{"formula": "epsilon1-copper germanide", "sg": "#59", "xc": "DFT-r2SCAN", "density of states N(E) averaged over approximately EF ± 0.4 eV [states/eV per atom]": 0.260}
{"formula": "Ti2Ta2Ru2Co3Ni3", "sg": "#160", "xc": "r2SCAN+rVV10", "calculated band gap Eg [eV]": 0.00}
{"formula": "PbRu2S6", "sg": "P-31m", "case": "at 2 GPa", "xc": "SCAN+rVV10", "calculated band gap Eg [eV]": 0.00}
{"formula": "Hf2TaSe6", "sg": "#148", "xc": "r2SCAN+D3(BJ)", "heat of formation [eV atom⁻¹]": -1.31}